First-principles data

Formula	Symmetry	Case	Method	Remark	Result
hexagonal BN	P-6m2, no. 187	2D sheet, 3-layer-thick film	SCAN	-	ionization potential 6.0 eV
tetragonal AgCuAl6	P4/mmm, no. 123	Cu-site Pt (Pt_Cu), substitution level 1/4	DFT (LDA)	-	a 5.570 Å; lattice parameter c 3.934 Å; mean distance between the dopant and its 12 nearest neighbours 2.766 Å; change in cell volume per atom 0.127 %
AgAlTe2	R-3m	Bi substituting for Te, 1 in 14	PBEsol+D3(BJ)	-	density of states within about 0.4 eV of the Fermi energy 0.376 states/eV per atom
InGaSe3	R3m	sheet, 1 layer	r2SCAN+rVV10	doubtful	ionization potential 6.5 eV
hexagonal CoAg	P-6m2, no. 187	-	RPBE	doubtful: it includes the strain energy of another functional's geometry	formation energy per atom 0.4 eV per atom
tetragonal Cu2Al3	I4/mmm, no. 139	Al-site Ge (Ge_Al) (next to 8 Al and 4 Cu), substitution level 1/15	DFT (r2SCAN)	-	substitution energy 0.6 eV
CuPt-ordered GaAlAs2	R3m	(11-20) surface, 6.1 Å film	PBE+D3(BJ)	doubtful: it includes the strain energy of another functional's geometry	surface energy σ 1.0 J m-2
Hf3TaS3Se5	-	sheet	DFT (LDA)	-	a 3.553 Å; b 12.32 Å; vertical distance between the top and bottom atoms 3.271 Å